| compound | space group | case | functional | remark | result |
|---|---|---|---|---|---|
| tetragonal (P42/nmc) ZrO2 with Zn on 3.12% of the cation sites and compensating vacancies on 1.56% of the O sites | - | clamped to the polar phase's (001) plane at 0% biaxial strain, in its own lowest orientation, one quasi-random Zr31ZnO63 cell | r2SCAN+rVV10 | not checked against measurements | short lattice constant of the pseudocubic cell 5.058 Å; intermediate pseudo-cubic cell parameter 5.080 Å; longest pseudocubic lattice parameter 5.264 Å |
| gaseous HfCl3(NHiPr) | - | - | PBE0-D3(BJ) | - | r_min(Hf–Cl), centre to ligand 2.321 Å; longest Hf–Cl distance from central atom to ligand 2.332 Å; d_Hf-N (central atom-ligand bond) 1.968 Å; IAO partial charge of the central Hf atom 1.28 e; QTAIM atomic charge q(Hf) at the central atom 2.43 e |
| amorphous In-Ga-Zn oxide (In:Ga:Zn = 1:1:2) | - | 10 O atoms (those within 4 Å of the defect) at an O vacancy (charge 0; the missing O was bonded to 2 In and 1 Ga; nearest metals In at 2.0 Å, In at 2.4 Å, Ga at 2.6 Å, Zn at 3.1 Å and In at 3.8 Å) | DFT (r2SCAN) | not checked against measurements; a learned potential made the glass | average defect-induced change in the initial-state O 1s binding energy of the same atoms 0.08 eV |
| bare Ru(0001) | - | F atom (in F5Mo; bonded to Mo, and to Ru of the surface; F-Mo 2.11 Å, F-surface Ru 2.16 Å; one of 2 alike) of the adsorbed product of the step MoF6 → MoF5* + F*, coverage 0.99 per nm² | PBEsol ΔSCF on r2SCAN+rVV10 geometries | its lab check passed, but had no case like this; the product may have lower forms | F 1s core-electron binding energy (CEBE) from E_F on a scale anchored to one measured line 683.45 eV |
| amorphous oxide with a metal composition of In:Ga:Zn = 4:2:3 | - | O atom (bonded to 2 In and 1 Ga; 3.10 Å from the defect) at interstitial H (charge -1; as a hydroxyl; nearest metals Zn at 2.5 Å, Zn at 2.5 Å, In at 2.6 Å, In at 2.9 Å and In at 3.0 Å) | DFT (r2SCAN) | such values missed their lab check; a learned potential made the glass; it may ionize in a larger cell; metals trap two of the electrons, and in HSE06 such forms are almost never as stable as charge +1; the sign means little, as η is near 1 | oxygen-17 quadrupolar coupling C_Q 3.96 MHz; EFG tensor asymmetry 0.96 |
| 0.5 ML O(3-fold hollow)/Mo(110)-(2×1) | - | surface Mo atom (bonded to O and 10 Mo, and to C of the adsorbate; 1.1 Å below the adsorbate-free surface's top heavy atom) beside intact adsorbed MeCHO, surface coverage 0.89 nm⁻² | RPBE ΔSCF on r2SCAN+rVV10 geometries | - | Mo 3d5/2 core-electron binding energy (CEBE) from E_F on a scale anchored to one measured line 228.11 eV; XPS chemical shift of Mo 3d5/2 from the substrate component 0.21 eV |
| amorphous indium zinc oxide with an atomic In:Zn ratio of 1:2 | - | Zn atom (bonded to 4 O; 2.49 Å from the defect) at interstitial H (charge -1; as a hydroxyl; nearest metals Zn at 2.5 Å, Zn at 2.5 Å, Zn at 2.7 Å, In at 2.9 Å and Zn at 3.1 Å) | HSE06 on r2SCAN geometries | such values missed their lab check; a learned potential made the glass; it may ionize in a larger cell; metals trap two of the electrons, and in HSE06 such forms are almost never as stable as charge +1; includes a lasting rearrangement of the glass; the sign means little, as η is near 1 | ⁶⁷Zn C_Q -15.4 MHz |
| an isolated pair of neutral K and Lu atoms | - | lowest electronic state found, head-on collision, by centre-of-mass energy | scalar-relativistic MP2 | not checked against measurements | distance of closest approach r_0 at E = 1000 eV 0.595 Å |
| a-InGaZnO4 at a low density of 5.24 g/cm³ | - | Zn atom (neighbours O at 1.97, 1.97 and 2.02 Å; H at 1.64 Å; nearest metal Zn at 3.10 Å; 1.64 Å from the defect) at interstitial H (charge -1; as H on metal; nearest metals Zn at 1.6 Å, In at 2.0 Å, Ga at 2.9 Å, Ga at 3.1 Å and In at 3.3 Å) | HSE06 ΔSCF on r2SCAN geometries | not checked against measurements; a learned potential made the glass; usually not the lowest form at this charge; without the cell's charged background, about 0.2 eV higher per unit of positive charge | Zn 2p core-level shift (CLS) from the mean Zn binding energy in the pristine film -0.24 eV |
| rutile TiO2 with 2 Er for Ti and 1 O vacancy in 8 formula units | - | lowest arrangement found, stress-free, space group Imm2, the ideal rutile cell's axes a ≤ b | PBEsol on r2SCAN+rVV10 geometries | this method missed its lab check | electronic dielectric constant along a 5.40; electronic dielectric constant ε_∞ along b 5.40; high-frequency relative permittivity parallel to the c axis 5.96 |
| D019 Ni3Sn | - | r2SCAN-relaxed structure | r2SCAN + spin-orbit coupling + Boltzmann transport with a constant mean free path | the same calculation in r2SCAN missed its lab check; the mean Hall coefficient's sign depends on the scattering that is assumed; so anisotropic that a polycrystal's value can lie far from the mean | ordinary Hall coefficient for B ∥ a and ω_cτ ≪ 1 at 295 K (R_H < 0 for electrons) -2.72 ×10⁻¹⁰ m³/C; ordinary Hall coefficient R_0 in the low-field limit (T = 295 K, H ∥ c, negative for electrons) 0.327 ×10⁻¹⁰ m³/C; direction-averaged ordinary low-field Hall coefficient R_H at 295 K (negative for electrons) -1.71 ×10⁻¹⁰ m³/C |
| B2 ScRu | Pm-3m | (110)-oriented single crystal, current direction [001], completely diffuse boundary scattering at the surfaces | r2SCAN + a Boltzmann size-effect model | not checked against measurements; its bulk resistivity comes from a calculation that missed its lab check | 295 K resistivity of a square nanowire, 5 nm × 5 nm cross-section 14.7 μΩ·cm; 295 K resistivity of a square nanowire, 10 nm × 10 nm cross-section 10.7 μΩ·cm; 295 K resistivity of a square nanowire, 20 nm × 20 nm cross-section 8.67 μΩ·cm |
| rock-salt MgO with 4 Be for Mg in 16 formula units | - | one quasi-random cell, (001) film clamped to the lattice of VN, space group P1, pseudocubic axes a ≤ b | DFT (LDA) | not checked against measurements | cell parameter a 4.035 Å; b 4.037 Å; lattice parameter c 4.197 Å; unit-cell volume per formula unit (V/Z) 17.08 Å³; maximum deviation of the cell angles from 90° 1.3 deg |
| ZrCp(NMe2)3 adsorbed on hydroxylated monoclinic HfO2(-111), with 2.3 terminal OH, 2.3 bridging OH and 2.3 H2O per nm² | - | not dissociated, surface concentration 0.76E14 cm-2 | RPBE-D3//r2SCAN+rVV10 | not checked against measurements | adsorption energy, negative when adsorption is favourable -0.97 eV |
| bare copper(111) | - | reaction Ru(EtCp)(NC4H4) → Ru(EtCp)* + NC4H4* (Ru(EtCp)(NC4H4) = (ethylcyclopentadienyl)(pyrrolyl)ruthenium), 0.88 nm² supercell, gas pressure 10 Pa | transition-state theory on rev-vdW-DF2//r2SCAN+rVV10 | this method missed its lab check on sticking probabilities; a lower, reacted state exists; crowded by its periodic images; the product can fall back, so it assumes a further step that takes 1 s | log10 of the net rate per site in s⁻¹ at 150 °C, for this reaction in the absence of competing ones -5.9; log10 of the net rate per site in s⁻¹ at 250 °C, for this reaction in the absence of competing ones -6.7; log10 of the net rate per site in s⁻¹ at 350 °C, for this reaction in the absence of competing ones -7.7; log10 of the net rate per site in s⁻¹ at 450 °C, for this reaction in the absence of competing ones -8.4 |
| Sr-substituted m-phase HfO2 (P21/c) with a Sr cation fraction of 3.12% and a compensating O-vacancy fraction of 1.56% | - | in-plane lattice fixed to the polar phase's (001) plane at -1% biaxial strain, most stable orientation of this phase, one Hf31SrO63 special quasirandom structure | r2SCAN+rVV10 | - | β angle 98.2 deg; volume per cation 33.84 Å³; average biaxial film stress σ_f (compressive negative) -5.2 GPa |